Formula & System & Functional & Remark & Result \\
\hline
m-HfO$_{2}$(001) on a-SiO$_{2}$ & O atom (bonded to 4 Hf at 2.08 to 2.29 Å; 2.5 Å from the defect's centre; 2.5 Å into the monoclinic HfO2 from the interface) at an O vacancy (charge 0; 3.4 Å into the monoclinic HfO2 from the interface) in a stack & HSE06 ΔSCF & atoms' shifts narrowly missed their lab check; one small model of the interface & O 1s core-level shift relative to the mean binding energy inside the defect-free monoclinic HfO$_{2}$ 0.56 eV \\
amorphous In-Ga-Zn oxide (In:Ga:Zn = 5:1:3) & O atom (of a hydroxyl; neighbours In at 2.11 Å (which has 6 O), Zn at 2.13 Å (5 O); H at 1.008 Å; 1.01 Å from the defect) at interstitial H (charge +1; as a hydroxyl; nearest metals In at 2.5 Å, In at 2.6 Å, Zn at 2.6 Å, In at 2.7 Å and Zn at 2.7 Å) & HSE06 ΔSCF on r2SCAN geometries & a learned potential made the glass; without the cell's charged background, about 0.2 eV higher per unit of positive charge & ΔE$_{B}$(O 1s) with respect to the pristine-film O average 1.12 eV \\
cubic yttrium sesquioxide & defect pair of a Si dopant on an Y site and a Zr dopant on an Y site, charge -2, on the Y site with 6 O at 2.25 to 2.33 Å and the Y site with 6 O at 2.28 Å, atom: O with 1 Zr at 1.95 Å and 2 Y at 2.19 to 2.35 Å, 2.0 Å from the defect & PBEsol ΔSCF on r2SCAN geometries & such values missed their lab check & E$_{B}$(O 1s) − E$_{B}$(O 1s, perfect crystal) -1.04 eV \\
amorphous In-Zn oxide (In:Zn = 2:1) & O atom (neighbours In at 2.14 Å (which has 5 O), In at 2.19 Å (5 O), In at 2.31 Å (4 O), In at 2.54 Å (6 O); 2.1 Å from the defect) at an O vacancy (charge 0; the missing O was bonded to 3 In; nearest metals In at 1.9 Å, In at 2.0 Å, In at 2.5 Å, Zn at 3.0 Å and Zn at 3.1 Å) & LAK ΔSCF on r2SCAN geometries & not checked against measurements; a learned potential made the glass & ΔE$_{B}$(O 1s) with respect to the pristine-film O average 0.09 eV \\
amorphous In-Ga oxide (In:Ga = 1:1) & O atom (neighbours In at 2.13 Å (which has 6 O), In at 2.14 Å (5 O), In at 2.16 Å (6 O)), defect-free, quenched sample 5 & HSE06 ΔSCF on r2SCAN geometries & not checked against measurements; a learned potential made the glass & ΔE$_{B}$(O 1s) with respect to the pristine-film O average -0.63 eV \\
amorphous ternary oxide containing indium and gallium in a mole ratio of 1 to 2 & O atom (neighbours Ga at 1.89 Å (which has 4 O), Ga at 1.91 Å (4 O), Ga at 1.92 Å (4 O); 1.83 Å from the defect) at an O vacancy holding one H (charge +1; as H on metal; the missing O was bonded to 1 In and 3 Ga; nearest metals Ga at 1.9 Å, Ga at 1.9 Å, Ga at 2.2 Å, In at 2.3 Å and Ga at 3.4 Å) & LAK ΔSCF on r2SCAN geometries & not checked against measurements; a learned potential made the glass; without the cell's charged background, about 0.2 eV higher per unit of positive charge & ΔE$_{B}$(O 1s) with respect to the pristine-film O average 1.08 eV \\
bilayer of a-Al$_{2}$O$_{3}$ on top of a-In$_{3}$GaZn$_{2}$O$_{8}$ & O atom (bonded to 1 Zn at 1.95 Å and 3 In at 2.17 to 2.24 Å; 2.7 Å from the defect's centre; 5.6 Å into the amorphous In3GaZn2O8 from the interface) at an O vacancy with added N (charge -1; 6.8 Å into the amorphous In3GaZn2O8 from the interface) in a stack & HSE06 ΔSCF & atoms' shifts narrowly missed their lab check; one small model of the interface; includes a wider rearrangement of the stack & O 1s BE shift vs. the same atom without the defect -0.45 eV \\
amorphous In-Ga-Zn-O (In:Ga:Zn = 4:1:1) & O atom (neighbours In at 2.02 Å (which has 5 O), In at 2.03 Å (6 O), Zn at 2.09 Å (5 O); 3.99 Å from the defect) at an O vacancy (charge +2; the missing O was bonded to 4 In; nearest metals In at 2.0 Å, In at 2.6 Å, In at 2.6 Å, In at 2.7 Å and In at 3.6 Å) & HSE06 ΔSCF on r2SCAN geometries & not checked against measurements; a learned potential made the glass; includes a lasting rearrangement of the glass; without the cell's charged background, about 0.2 eV higher per unit of positive charge & ΔE$_{B}$(O 1s) with respect to the pristine-film O average -0.76 eV \\
HfO2/SiO2 on Si0.75Ge0.25(001) strained to Si & O atom (bonded to 2 Si at 1.61 to 1.63 Å with an angle of 148°; 2.1 Å from the defect's centre; at the Si0.75Ge0.25/SiO2 interface at the channel's lower face) at a Si dangling bond (backed by two Ge and one O) with added Cl (charge 0; 0.5 Å into the amorphous SiO2 from the Si0.75Ge0.25/SiO2 interface at the channel's lower face) in a stack & PBEsol ΔSCF on HSE06 geometries & atoms' shifts narrowly missed their lab check; one small model of the interface; the alloy is an ordered stand-in & O 1s core-level shift relative to the mean binding energy inside the defect-free amorphous SiO$_{2}$ on the channel's upper face -1.07 eV; initial-state part of the O 1s shift relative to the mean line inside the amorphous SiO$_{2}$ on the channel's upper face without the defect -0.08 eV; screening part of the O 1s core-level binding-energy shift vs. the average line in defect-free a-SiO$_{2}$ on the channel's upper face -0.99 eV \\
amorphous ternary oxide containing gallium and zinc in a mole ratio of 1 to 1 & hydroxyl's O at interstitial H (charge -1; with two electrons trapped on metals) & r2SCAN ΔSCF & a learned potential made the glass; without the cell's charged background, about 0.2 eV higher per unit of positive charge; some sites may ionize in a larger cell; most sites include a lasting rearrangement of the glass & average O 1s binding energy shift of 33 sites with respect to the O average in the defect-free film 0.82 eV; O 1s core-level binding energy shift relative to the O average in the defect-free film (minimum over 33 sites) 0.03 eV; O 1s core-level binding energy shift relative to the O average in the defect-free film (maximum over 33 sites) 1.65 eV; ΔBE(O 1s) vs. the defect-free film's O mean, avg. of the 12 sites bonded to 1 Ga + 1 Zn 0.89 eV; ΔBE(O 1s) vs. the defect-free film's O mean, avg. of the 8 sites bonded to 1 Ga + 2 Zn 0.99 eV; mean O 1s core-level binding-energy shift over the 6 sites bonded to 2 Zn (relative to the O mean in the defect-free film) 0.58 eV \\
Pt(111)/m-HfO$_{2}$(010)/Pt(111) MIM stack & O atom (bonded to 1 Si at 1.75 Å and 3 Hf at 2.17 to 2.35 Å; bonded to the added Si; 4.1 Å into the monoclinic HfO2(010) from the electrode's outer plane) at Si on Hf's site (3.2 Å into the monoclinic HfO2(010) from the electrode's outer plane) in a stack & PBEsol ΔSCF on r2SCAN geometries & atoms' shifts narrowly missed their lab check; one small model of the interface; atoms move off their sites; the shift's zero is unsure by a few tenths of an eV & ΔE$_{B}$(O 1s) with respect to the mean E$_{B}$ 3 to 5.5 Å from the metal in monoclinic HfO$_{2}$(010) without the defect 1.06 eV; O 1s core-level shift in the initial-state approximation, referenced to the average over sites 3–5.5 Å from the metal in defect-free m-HfO$_{2}$(010) 0.75 eV; O 1s ΔBE, final-state part (ref. mean line 3–5.5 Å from the metal in defect-free m-HfO$_{2}$(010)) 0.31 eV \\
Al$_{2}$O$_{3}$ film on the Si(001) substrate & O atom (bonded to 2 Al at 1.70 to 1.71 Å with an angle of 137°; 6.1 Å from the defect's centre; 3.6 Å into the amorphous Al2O3 from the other interface) at an O vacancy (charge 0; 6.7 Å into the amorphous Al2O3 from the interface) in a stack & r2SCAN ΔSCF on HSE06 geometries & atoms' shifts narrowly missed their lab check; one small model of the interface; includes a wider rearrangement of the stack & core-level shift (CLS) of O 1s from its mean binding energy inside the pristine (defect-free) amorphous Al$_{2}$O$_{3}$ -1.71 eV \\
(0001)-oriented hexagonal La$_{2}$O$_{3}$ with a hydroxylated surface carrying 10.0 OH sites per nm² & surface O atom (bonded to 3 La, and to Al of the adsorbate; 0.3 Å below the adsorbate-free surface's top heavy atom) beside the adsorbed product of the step O-AlMeCl* + H2O → O-AlCl(OH)* + CH4 (earlier: AlMe2Cl monomer binds at O-H and loses Me as CH4), surface coverage 0.83 nm⁻² & HSE06 ΔSCF on r2SCAN+rVV10 geometries & its lab check passed, but had no case like this; one of several forms of this termination; the surface is metastable, as it has a lower form; the substrate's O line converged slowly; the product may have lower forms; a little less sure, as it converged slowly & O 1s BE shift from the substrate signal 0.76 eV \\
amorphous HfO2 on amorphous InGaZn4O7 & O atom (bonded to 3 Hf at 2.03 to 2.19 Å; 3.1 Å from the defect's centre; 3.4 Å into the amorphous HfO2 from the interface) at an O vacancy with added H (charge +3; 5.1 Å into the amorphous HfO2 from the interface) in a stack & r2SCAN ΔSCF on HSE06 geometries & atoms' shifts narrowly missed their lab check; one small model of the interface; includes a wider rearrangement of the stack; atoms move off their sites; the passivant doesn't stay bonded at the defect; the defect has rebonded away from its first site & core-level shift (CLS) of O 1s from its mean binding energy inside the pristine (defect-free) amorphous HfO$_{2}$ 0.64 eV \\
amorphous ternary oxide containing indium and gallium in a mole ratio of 1 to 5 & O atom (neighbours Ga at 1.93 Å (which has 5 O), Ga at 1.95 Å (5 O), In at 2.08 Å (5 O), Ga at 2.29 Å (5 O); 2.43 Å from the defect) at interstitial H (charge -1; as H on metal; nearest metals Ga at 1.5 Å, In at 2.2 Å, Ga at 2.7 Å, Ga at 3.1 Å and Ga at 3.2 Å) & r2SCAN ΔSCF & not checked against measurements; a learned potential made the glass; usually not the lowest form at this charge; without the cell's charged background, about 0.2 eV higher per unit of positive charge & ΔE$_{B}$(O 1s) with respect to the pristine-film O average -0.58 eV \\
Al2O3 on GaN(0001) & added O atom (bonded to 3 Ga at 1.91 Å; 1.2 Å into the GaN from the interface at the N face (000-1) of GaN) at an N dangling bond (backed by three Ga) with O in place of the N (charge 0; 1.2 Å into the GaN from the interface at the N face (000-1) of GaN) in a stack & PBEsol ΔSCF on HSE06 geometries & atoms' shifts narrowly missed their lab check; one small model of the interface; the glass has partly ordered; includes this model's interface dipole & core-level shift (CLS) of O 1s from its mean binding energy inside the pristine (defect-free) amorphous Al$_{2}$O$_{3}$ -0.29 eV; oxygen 1s chemical shift excluding final-state screening, referred to the average photoemission line inside the amorphous Al$_{2}$O$_{3}$ film without the defect 0.86 eV; core-hole relaxation contribution to the O 1s chemical shift vs. the defect-free a-Al$_{2}$O$_{3}$ interior average -1.15 eV \\